Ru2PtAl3 (space group P2/m) by DFT-LDA -> density of states within about 0.4 eV of the Fermi level 0.369 states/eV per atom
W4Mo (space group P-1) by r2SCAN+SOC -> density of states within about 0.4 eV of the Fermi level 0.441 states/eV per atom